At the PET-OMat-S (machine-learned potential) level, the (010) surface of Zr4CN3 in C2/m (6.5 Å film) shows a surface energy of 2.53 J/m².